DFT (PBE) predicts that ZnSnO3 (R32) (-3.6% biaxial strain in the (0001) plane) has a hole effective mass (harmonic mean over directions) of 1.509 m_0 and an average in-plane stress (tensile positive) of -11.93 GPa.